Computed values

Task: estimate the ωB97M-V//ωB97X-D3(BJ) result for SiF₄ + CH₃CH(CH₃)OH → SiF₃OCH(CH₃)₂ + HF (gas-phase protonolysis).
Answer: enthalpy of reaction at 298 K 22.9 kJ/mol, reaction Gibbs free energy (T = 100 °C, p = 1 bar) 29.0 kJ/mol, reaction Gibbs free energy (T = 200 °C, p = 1 bar) 31.2 kJ/mol, reaction Gibbs free energy (T = 300 °C, p = 1 bar) 33.4 kJ/mol and reaction Gibbs free energy (T = 400 °C, p = 1 bar) 35.5 kJ/mol

Task: estimate the LC-ωPBE-D3(BJ)/SMD//B3LYP-D4 result for the aqueous cleavage of the Si-O bond of Si(OSiH3)F2-OSiH3 (a cluster model of SiO2) by F⁻ (6 further explicit waters, etchant at 1 mol/L, associative path) (remark: this method missed its lab check).
Answer: ΔG of the reactant complex vs. separated reactants (25 °C) 19.1 kJ/mol, Gibbs energy change from the separated reactants to the first intermediate (adduct) at 25 °C -11.9 kJ/mol, G(TS2) − ΣG(isolated reactants) for the Si–O bond-forming step at 25 °C 17.9 kJ/mol, Gibbs energy ΔG of the 2nd intermediate (addition complex) relative to the infinitely separated reactants at 25 °C 2.2 kJ/mol, G_rel of the 3rd TS (2 H transfers, T = 25 °C, separated reactants as reference) 27.3 kJ/mol and relative Gibbs energy of intermediate 3 (adduct, 25 °C, separated reactants = 0) 18.7 kJ/mol

Task: estimate the HSE06 on r2SCAN geometries result for an O atom (bonded to 1 Ga and 2 Zn; 2.93 Å from the defect) at an O vacancy holding one H (charge +1; as H on metal; the missing O was bonded to 1 Ga and 2 Zn; nearest metals Zn at 2.0 Å, Ga at 2.1 Å, Zn at 2.3 Å, Ga at 2.9 Å and Ga at 3.2 Å) in non-crystalline Ga-Zn oxide of metal composition Ga:Zn = 1:1 (remark: such values missed their lab check; a learned potential made the glass).
Answer: ¹⁷O QCC (C_Q) 5.46 MHz

Task: estimate the ωB97M-V/SMD//B3LYP-D4 with 12 explicit outer waters result for the aqueous equilibrium [Cr(C3H2O4)(H2O)4]⁺ + C3H2O4²⁻ ⇌ [Cr(C3H2O4)2(H2O)2]⁻ + 2 H2O (ligand, in any protonation state: malonate) (remark: this method missed its lab check; the method's mean absolute error on like measurements is 2.5 log units).
Answer: decadic logarithm of the complexation constant at 25 °C 6.2 and standard reaction free energy ΔG° at 25 °C -35.2 kJ/mol

Task: estimate the r2SCAN on r2SCAN+rVV10 geometries result for a C atom (in a molecule with no bond to the surface; bonded to H, 2 C and Mo; one of 12 alike) of intact adsorbed Mo(C6H6)2 on a-Al₂O₃ (7.2 OH/nm²) (at a coverage of 0.90/nm²) (remark: one small patch, and a learned potential made the glass; the surface is metastable, as it has a lower form).
Answer: Bader atomic charge q(C) in the electronic ground state -0.11 e, QTAIM charge of C in the presence of the core hole, including the hole's charge -1.28 e, adsorbate Bader electron gain in the core-hole state (overstates charge transfer) 0.07 and spread of the C 1s initial-state shifts across like atoms (highest minus lowest) 0.19 eV

Task: estimate the DFT (PBEsol) result for the band of the Ir-Si stretch of Si bonded to three C and Ir (mixed with the skeletal bend at Si bonded to three C and Ir; one mode per cell) at the reacting site before the step Cl* + SiMe3* → SiMe3Cl (earlier: SiMe3Cl dissociates at its bond to Cl) on bare Ir(111) (1.0 nm² cell).
Answer: mean bond length ⟨r⟩ of the stretching bonds 2.424 Å

Task: estimate the r2SCAN meta-GGA result for a Ga atom (bonded to 5 O; to 4 O without the defect; 3.47 Å from the defect) at an O vacancy holding one H (charge -1; as H on metal; the missing O was bonded to 3 Ga; nearest metals Ga at 1.8 Å, Ga at 1.8 Å, Ga at 1.9 Å, Zn at 3.6 Å and Ga at 3.6 Å) in non-crystalline Ga-Zn oxide of metal composition Ga:Zn = 5:1 (remark: not checked against measurements; a learned potential made the glass; metals trap two of the electrons; without the cell's charged background, about 0.2 eV higher per unit of positive charge; with the core hole its sign may differ).
Answer: initial-state contribution to the Ga 1s binding energy shift from the average over Ga atoms in the defect-free film -0.20 eV and Ga 1s binding energy shift without final-state effects, relative to the same atom in the absence of the defect -0.22 eV

Task: estimate the CCSD(T)//ωB97X-D3(BJ) result for the gas-phase dissociative electron attachment e⁻ + Nb(NtBu)F → Nb(NtBu)⁻ + F (remark: not checked against measurements; some of this molecule's thresholds have a large triples correction; spin-contaminated).
Answer: thermochemical threshold at 0 K 4.96 eV